Computed values

With DD-PBE0 on HSE06 geometries, we obtain for a H interstitial adjacent to a H interstitial in rutile TiO2 (charge 0, spin 1, about C1 symmetry, nucleus: Ti with 6 O at 1.98 to 2.04 Å, with the most spin) (remark: not checked against measurements) a quadrupole coupling eQVzz/h of ⁴⁷Ti of 27.6 MHz.